Computed values

Ba2CaAs2 in Ibam, #72 by GGA-PBE → energy relative to competing phases 19 meV per atom
KFeTe2 in C2/m, #12 by r²SCAN → energy relative to competing phases 11 meV per atom
chalcopyrite CuGaS2 in I-42d by r²SCAN → energy relative to competing phases -68 meV per atom
KNiO2 in P212121, #19 by r2SCAN+U → energy relative to competing phases 49 meV per atom
TlLuF4 in I4/mcm, #140 by r²SCAN → energy relative to competing phases 57 meV per atom
NaSi2BO6 in C2 by r²SCAN → energy relative to competing phases 33 meV per atom
LiCr2F6 in P42nm, #102 by r2SCAN+U → energy relative to competing phases 14 meV per atom
LuCuSe2 in P-421m, #113 by r2SCAN+D4 → energy relative to competing phases 49 meV per atom
KCo2F6 in F-43m, #216 by r2SCAN+U → energy relative to competing phases 29 meV per atom
Cs3NiO2(O2)2 in P-1, #2 by r2SCAN+U → energy relative to competing phases 16 meV per atom
Fe(OH)2Cl in P-421m by r²SCAN → energy relative to competing phases 52 meV per atom
Tl2PtS2 in Pbam, #55 by r2SCAN+rVV10 → energy relative to competing phases 21 meV per atom
GePN3 in P21, #4 by r²SCAN → energy relative to competing phases 24 meV per atom
AgBiSe2 in P-3m1 by HSEsol → energy relative to competing phases 22 meV per atom
beta-hafnium nitride bromide in R-3m, #166 by r2SCAN+rVV10 → energy relative to competing phases -157 meV per atom
TlCrCl3 in C2/c by r2SCAN+U+rVV10 → energy relative to competing phases -13 meV per atom
LiVH3 in R-3c, #167 by r²SCAN → energy relative to competing phases 23 meV per atom
YAsOSe2 in P2/c, #13 by r²SCAN → energy relative to competing phases 6 meV per atom
FePdF5 in P-1 by r²SCAN → energy relative to competing phases 30 meV per atom
Li2Ni2ZnGa3 in Pn-3m, #224 by GGA-PBE → energy relative to competing phases -10 meV per atom
brownmillerite-type Sr2MnAlO5 by r2SCAN+U → energy relative to competing phases 2 meV per atom
calcium bromide iodide in C2/m, #12 by r2SCAN+rVV10 → energy relative to competing phases 22 meV per atom
CuAl2PN4 in I-42m, #121 by r²SCAN → energy relative to competing phases -46 meV per atom
cobalt metavanadate in I4/mmm, #139 by r2SCAN+U → energy relative to competing phases 39 meV per atom